InGaZnO4 with an amorphous structure, O atom (bonded to 2 In, 1 Ga and 1 Zn; 3.43 Å from the defect) at an O vacancy holding one H (charge -1; as H on metal; the missing O was bonded to 1 In, 1 Ga and 1 Zn; nearest metals Ga at 1.4 Å, In at 1.7 Å, Zn at 2.2 Å, Zn at 3.3 Å and In at 3.5 Å); HSE06 on r²SCAN geometries (remark: such values missed their lab check; a learned potential made the glass; metals trap two of the electrons, and in HSE06 such forms are almost never as stable as charge +1); quadrupole coupling C_Q of ¹⁷O 3.78 MHz